DFT results

Q: What does r²SCAN give for P substituting for Co at the coincidence interface of B20 CoSi(001) with Ta-terminated WC-type TaN(0001) (substituting on the most open Co site, one solute atom per 1.54 nm², matched at 8:21 surface cells, rotated by 0°, TaN strained by -0.5% and -1.5%) (remark: not checked against measurements; an idealized interface, with no sites tried inside the TaN; r2SCAN probably overstates its magnetism; a lower, rearranged form isn't counted; the host has moments that may be an artifact; the interface was relaxed in a higher electronic state)?
A: The segregation energy from a substitutional site in bulk CoSi (negative if bound) is -2.30 eV.